[DFT-PBE] PbFe2SnO6 (Fm-3m): magnetic moment = 0.69 μB per atom
[DFT-PBEsol] FeNiB2 (Amm2), -1% (001) biaxial strain: magnetic moment = 0.23 μB per atom
[vdW-DF-cx] VNbSe4 (P-6m2), +1.6% (0001) biaxial strain: magnetic moment = 0.14 μB per atom
[DFT-PBE] Mo2Mn4Fe11C5 (C2/m): magnetic moment = 1.10 μB per atom
[DFT-PBE] VZr (Pm-3m) (remark: not the ground state): magnetic moment = 1.06 μB per atom
[DFT-r2SCAN] Mn2Zr2O7 (Ima2): magnetic moment = 0.73 μB per atom
[DFT-r2SCAN] Hf4CrN5 (I4/m): magnetic moment = 0.30 μB per atom
[DFT-PBEsol] PtFe3 (P4/mmm), at the lattice parameters of MnFe3: magnetic moment = 1.65 μB per atom; vs expt.: unstrained PtFe3 (Cu3Au type, Pm-3m): saturation moment per atom 2.24 μB (0 K, ordered state)
[DFT-PBE] Ta4MnS8 (P63/mmc), biaxially strained by +2.4% in the (0001) plane, cell otherwise fixed: magnetic moment = 0.33 μB per atom
[DFT-PBEsol] NiAs-type CrAs: magnetic moment = 1.12 μB per atom; vs expt.: CrAs (zincblende, F-43m): saturation moment per atom 1.5 μB (film, 300 K, epitaxial on GaAs(001), field in plane, SQUID magnetometry)
[DFT-PBE] Fe2PtNi (P2/m), -1.5% (001) biaxial strain: magnetic moment = 1.58 μB per atom
[DFT-PBEsol] TiV2NbO8 (C2/m), +1% (010) biaxial strain: magnetic moment = 0.25 μB per atom
[vdW-DF-C09] VMoO5 (Amm2): magnetic moment = 0.08 μB per atom
[DFT-PBEsol] MnP (Pnma): magnetic moment = 0.62 μB per atom; vs expt.: saturation moment per atom 0.6 μB (B31, 2S per Mn from saturation magnetization)
[revPBE] L10 NiFe (P4/mmm), uniaxially strained by +0.75% along [001]: magnetic moment = 1.64 μB per atom; vs expt.: unstrained Fe0.5Ni0.5 (alloy, Fm-3m): saturation moment per atom 1.56 μB (single crystal, 300 K, disordered, volume magnetization)
[DFT-PBEsol] TiVFe2 (P4/mmm), +3.6% uniaxial strain along [001]: magnetic moment = 0.18 μB per atom
[PBE+U] Ba3MnTa2O9 (P-3m1): magnetic moment = 0.33 μB per atom
[DFT-PBE] NbVO4 (Pmn21), +2.25% [010] uniaxial strain, lateral dimensions fixed: magnetic moment = 0.33 μB per atom
[AM05] HfNbCrN3 (P3m1), uniaxially strained by -1% along [0001]: magnetic moment = 0.36 μB per atom
[DFT-r2SCAN] Pb2MnFeO6 (P4/mmm): magnetic moment = 0.70 μB per atom
[DFT-PBEsol] eta carbide (Fe2C), ferromagnetic (100) planes stacked antiferromagnetically: magnetic moment = 0.00 μB per atom; vs expt.: Fe2C (ε): saturation moment per atom 1.15 μB
[DFT (LDA)] MoVS2Te2 (P3m1): magnetic moment = 0.10 μB per atom
[DFT-PBE] Fe3CoPtNi (P3m1): magnetic moment = 1.74 μB per atom
[PBE+D3(BJ)] VSn2S6 (P-3m1), -3% uniaxial strain along [11-20], other dimensions held: magnetic moment = 0.11 μB per atom
[DFT-r2SCAN] LaMnZn2 (P4/mmm), -0.75% (001) biaxial strain: magnetic moment = 0.90 μB per atom
[PBE+U] KMn3F7 (Imma): magnetic moment = 0.00 μB per atom
[rSCAN] PdCo3 (R-3m), biaxially strained by -2.25% in the (0001) plane, cell otherwise fixed: magnetic moment = 1.47 μB per atom
[DFT-PBE] FeB (Pnma): magnetic moment = 0.56 μB per atom; vs expt.: saturation moment per atom 0.56 μB (FeB type, bulk magnetic measurements)
[WC] TiAg (Pm-3m), on the lattice of LuAg: magnetic moment = 0.66 μB per atom
[DFT-PBE] Hf3MoSi4 (Pm): magnetic moment = 0.07 μB per atom
[LDA (VWN)] Ir2FeSn (Fm-3m): magnetic moment = 0.90 μB per atom
[PBE+U] Cs2Mn2Ge2O7 (P-31m): magnetic moment = 0.00 μB per atom